We ran DFT-r2SCAN on a neutral Sc-site vacancy in scandium chromium aluminum oxide (ScCr2AlO6) in R3, no. 146 (40-atom supercell, referenced to the pure elements) (remark: doubtful) and found that its E_f is 9.45 eV.
We ran HSE06+D3(BJ) on a 2D sheet of VSiTe in P4/nmm, no. 129 (1-layer) and found that its calculated VBM–CBM gap is 0.00 eV.
We ran DFT-r2SCAN on Ti2Pt2S5O3 in Cm, no. 8 and found that its crystallographic density Dx is 6.189 g/cm3, its average nearest-neighbor distance is 2.079 Å, its a is 9.584 Å, its unit-cell edge length b is 7.684 Å, its c-axis lattice parameter is 6.957 Å and its angle between the a and c axes of the conventional cell is 133.4 °.
When Zr2ZnIn intermetallic in Pmmm, no. 47 is calculated with PET-OMAD-S (machine-learned potential) (remark: without LO-TO splitting), the highest optical phonon frequency at Γ is 197 cm⁻¹.
We ran r²SCAN+D3(BJ)-ATM on the (10-10) surface of BaO in P63/mmc (15.6 Å film) and found that its surface formation energy is 0.58 J/m².
When magnesium manganese iodide (Mg2MnI6) in P-31m, no. 162 is calculated with SCAN+rVV10 (remark: doubtful), the conduction-band effective mass is 1.39 m₀.
When Na on the Ca site (next to 5 Ca, 8 Mg and 1 Sc) in Ca3Mg4Sc intermetallic in P4/mmm, no. 123 (on 1 of 12 sublattice sites) is calculated with DFT-HSE06, the density of states within about 0.4 eV of the Fermi energy is 0.676 states/eV per atom.
When AgCuAl intermetallic in I4mm, no. 107 is calculated with DFT-r2SCAN, the volume is 14.3 Å³ per atom.
We ran DFT-PBEsol on TiPd3 intermetallic in I4/mmm, no. 139 and found that its density of states within about 0.4 eV of the Fermi energy is 0.646 states/eV per atom.
We ran DFT-PBEsol on the (10-10) surface of Sc3FeGa3Sn2 in P-62m (18.0 Å film) and found that its surface formation energy is 1.08 J/m².
We ran DFT-r2SCAN on Ir on the Pt site in TiTaPtAl3 intermetallic in Amm2, no. 38 (on 1 of 6 sublattice sites) and found that its substitutional energy is 0.57 eV.
When Cl on the O site (site 3 of 5) in lead scandium tantalate in Pmm2, no. 25 (doped with 16.7% chlorine) is calculated with DFT-r2SCAN, the calculated widest DOS gap near the Fermi level EF is 2.014 eV and the calculated energy gap between occupied and unoccupied states is 0.000 eV.
We ran DFT-HSE06 on a neutral C interstitial in Nb5Mo3 in P4/mmm (32-atom cell) and found that its density of states within about 0.4 eV of the Fermi energy is 0.676 states/eV per atom.
When Cl substituting for I in LaFBrI in R3m (1 in 7) is calculated with rVV10, the substitutional energy is -0.82 eV.
We ran DFT-PBEsol on Fe4Ni5PtCu2 intermetallic in I4/mmm, no. 139 and found that its E_form is -0.05 eV/atom.
When barium strontium chromium fluoride (BaSr2CrF8) in P-1, no. 2 is calculated with PBEsol+SOC (remark: doubtful), the conduction-band effective mass is 6.98 m₀.
When La2CoAg intermetallic in P2_1/m, no. 11 is calculated with MS-B86bl, the density of states within about 0.2 eV of the Fermi energy is 0.706 states/eV per atom.
We ran DFT (LDA) on a neutral Mo-site vacancy (next to 4 S and 2 Te) in ordered MoS1.5Te0.5 in C2/m, no. 12 (24-atom supercell, referenced to the pure elements) (remark: doubtful: it includes the strain energy of another functional's geometry) and found that its E_f is 4.93 eV.
When MgHgSe2 in Cm is calculated with DFT-HSE06, the E_form is -0.86 eV/atom.
We ran HISS on a slab cut parallel to the (101) plane of platinum telluride (PtTe) (~14 Å thick, outermost Te replaced by Se) and found that its ionisation energy is 5.78 eV.
When ordered Mg0.25Cd0.75Se0.75Te0.25 in P3m1, no. 156 is calculated with MACE-MPA-0 (machine-learned potential), the softest optical mode frequency at q = 0 (negative if unstable) is 25.93 cm⁻¹.
In the lab, ZnTe (F-43m) shows a surface energy of 0.56 J/m² ((110) face, fracture energy, fracture experiments). When the (11-20) surface of zinc telluride in P6_422, no. 181 (9.2 Å thick layer) is calculated with DFT-PBEsol, the surface formation energy is 0.40 J/m².
When the (1 0 0) surface of yttrium scandium arsenide (YScAs) in P4/nmm, no. 129 (4.1 Å thick layer) is calculated with DFT-PBEsol, the work function φ is 3.29 eV.
When Cd on the In site (site 1 of 3) in silver indium gallium selenide (Ag3In2GaSe6) in C2, no. 5 (on 1 of 4 sublattice sites) is calculated with PET-OMat-S (machine-learned potential), the substitutional energy is 0.51 eV.
We ran PET-OMat-S (machine-learned potential) on a neutral Au-site vacancy (site 3 of 3) in Hf3Au5 intermetallic in P4/mmm, no. 123 (supercell of 32 atoms, under gold-rich conditions) and found that its E_f is 1.46 eV.
We ran rMS-RPBEl on iridium platinum antimonide (IrPt3Sb8) in R-3, no. 148 and found that its density of states within about 0.4 eV of the Fermi energy is 0.382 states/eV per atom.
We ran WC on the (11-20) surface of copper titanium germanide (CuTiGe) in P6_3mc, no. 186 (4.1 Å thick layer) and found that its calculated VBM–CBM gap is 0.00 eV.
When the (1 0 1) surface of CaCu4Zn2 intermetallic in I4/mmm, no. 139 (7.8 Å thick layer) is calculated with DFT-PBEsol, the density of states within about 0.2 eV of the Fermi energy is 0.431 states/eV per atom.
We ran DFT-r2SCAN on neutral Ru on the Ir site in magnesium ruthenium iridium germanide (MgRuIrGe) in F-43m, no. 216 (32 atoms/cell) and found that its mean outward NN displacement Δr around the defect is -0.023 Å and its largest displacement magnitude among host-lattice atoms is 0.037 Å.
When rubidium osmium fluoride (Rb2OsF6) in Fm-3m, no. 225 is calculated with DFT (LDA) (remark: doubtful: it includes the strain energy of another functional's geometry), the E_form is -2.40 eV/atom.
When barium gold zinc germanide (Ba2Au3Zn4Ge) in P-4m2, no. 115 is calculated with HSEsol, the B0 is 66 GPa.
We ran WC on the (1 1 0) surface of Mg2Rh intermetallic in I4/mmm, no. 139 (11.2 Å thick layer) (remark: doubtful) and found that its density of states within about 0.2 eV of the Fermi energy is 0.466 states/eV per atom.